Simulation summary

Cl6MnPdTl (P1); r²SCAN+U+rVV10; absolute difference between majority- and minority-spin VBM energies: 0.11 eV; opposite-spin conduction band edge above the CBM: 1.20 eV
NiNpSn (Pnma); r²SCAN; Sn 5s orbital occupancy per atom: 1.3; band center ε_5s − E_F of occupied Sn states: -7.77 eV; Sn 5p orbital occupancy per atom: 2.8; band center ε_5p − E_F of occupied Sn states: -2.69 eV
Cl6LaRbTl2 (R3); r²SCAN+rVV10; effective mass of conduction electrons within the a–b plane: 42 m0; electron effective mass along [001]: 46 m0
BaCuHf2P4 (Cmcm); r²SCAN; interband ε_2 at 3 eV: 11; interband ε_2 at 5 eV: 9.1
CaMnSe3Sr (Cmcm); r²SCAN+rVV10; magnitude of e²qQ/h at the Ca site: 0.836 MHz; highest-frequency Ca NQR line: 0.179 MHz; V_zz(Mn): -2.22 ×10²¹ V/m²; η_Q(Mn): 0.95; magnitude of e²qQ/h at the Mn site: 17.7 MHz; highest-frequency Mn NQR line: 4.73 MHz
C6La2Y (C2/m); r²SCAN; average Bader charge of La: 1.83 e; average Bader charge of Y: 1.99 e; average Bader charge of C: -0.94 e
Ge3PTe4Y8 (R-3m); r²SCAN+rVV10 (remark: metallic, and in good metals electrons carry most of the heat); B/G ratio: 1.49; P-wave velocity V_P: 4.84 km s⁻¹; v_t: 2.88 km s⁻¹; average acoustic velocity: 3.19 km s⁻¹; Debye temperature: 317 K; κ_ph,min: 0.66 W/m·K
CaNiPN (P4/nmm); r²SCAN; L*: 54; a* (CIELAB colour): -8; b*: -7; C* (CIELAB color): 10
AgCuO6V2 (C2/c); r²SCAN; V–O nearest-neighbor distance: 1.68 Å; Cu–O nearest-neighbor distance: 1.90 Å; Ag–O nearest-neighbor distance: 2.37 Å
K3NaO9Os2 (P6_3/mmc); r²SCAN; d ln M/d ln V: 0.29; bulk modulus (K): 48.8 GPa
Pt6ScSn (P4/mmm); r²SCAN; mean ε2 over 800–2500 nm (interband only, no Drude term): 26
Ge3La2Pt4Ti (P-4m2); r²SCAN; Fermi-level DOS including spin-orbit effects: 0.64 per eV per atom
LaYAg2 (P4/mmm); r²SCAN; stiffness matrix element C11: 79.5 GPa; stiffness matrix element C12: 50.7 GPa; stiffness matrix element C13: 54.2 GPa; stiffness matrix element C33: 89.7 GPa; stiffness matrix element C44: 24.9 GPa; stiffness matrix element C66: 31.7 GPa
BiSbSe2Y4 (P2/m); r²SCAN+rVV10; enthalpy of formation: -1.65 eV/atom
Ca8RhZn2 (C2/m); r²SCAN; reflectance at 450 nm: 53 %; reflectance at 550 nm: 56 %; reflectance at 633 nm: 60 %; reflectance at 650 nm: 60 %
NiY2Zn7 (P-4m2); r²SCAN; L*: 83; a* (CIELAB colour): 1; b*: 14; C* (CIELAB color): 14
CmAuAl4Ge2 (R-3m); r²SCAN; mean ε2 over 800–2500 nm (interband only, no Drude term): 15
OTi2Zn (Cmcm); r²SCAN; Ti 3d partial density of states at the Fermi level per eV per Ti atom: 0.86; Zn 3d partial density of states at the Fermi level per eV per Zn atom: 0.021; O 2p partial density of states at the Fermi level per eV per O atom: 0.063
double perovskite O6RuSr2Tb; r²SCAN shifted to the HSE06 gap; refractive index n at 13° from [100] (λ = 589 nm): 2.33; refractive index for 589 nm light polarised parallel to the b-axis: 2.33; refractive index at 589 nm at 22° to the c axis: 2.37
AsCl6NaTl2 (R-3); r²SCAN+rVV10; Cl 3p orbital occupancy per atom: 5.4; normalized first moment of the occupied Cl 3p projected density of states about the VBM: -1.97 eV
C15H11FO (P-1); r²SCAN+rVV10; E_above_hull: 219 meV atom⁻¹; cohesive energy per atom: 5.30 eV/atom; mass density: 1.41 g/cc
C16H28N2O5S (P1); r²SCAN+rVV10; ⟨V_Bader⟩(C): 7.7 Å3; ⟨V_Bader⟩(H): 6.5 Å3; ⟨V_Bader⟩(O): 14.9 Å3; ⟨V_Bader⟩(N): 17.0 Å3; ⟨V_Bader⟩(S): 16.0 Å3
F6Rb2Sn (P-3m1); r²SCAN; energy offset between the first and second valence bands: 0.00 eV
Zr11Os4 (Fm-3m); r²SCAN (remark: metallic, and in good metals electrons carry most of the heat); B/G ratio: 3.38; P-wave velocity V_P: 4.57 km s⁻¹; v_t: 2.10 km s⁻¹; average acoustic velocity: 2.37 km s⁻¹; Debye temperature: 258 K; κ_ph,min: 0.65 W/m·K